First-principles data

Crystal & Symmetry & Theory & Result \\
\hline
C24H20Cl2CuN4O4 & P-1 & r²SCAN+rVV10 & energy above the convex hull 267 meV per atom; cohesive energy of the solid 5.06 eV atom⁻¹; crystal density 1.78 g/cm³ \\
Sr$_{2}$Al$_{2}$O$_{5}$ & Ima2, #46 & r²SCAN+SOC & energy separation of the spin-split valence bands 0.00 meV; conduction-electron spin splitting 0.00 meV \\
Cs$_{2}$TcI$_{2}$Br$_{4}$ & I4/mmm, #139 & r²SCAN+rVV10 shifted to the HSE06 gap & n$_{o}$(589 nm) 2.29; index of refraction along c at a wavelength of 589 nm 2.55 \\
Ca$_{2}$Ru$_{2}$Ga$_{3}$ & C2/m, #12 & DFT-r2SCAN & Fermi-level density of states 0.50 per eV per atom \\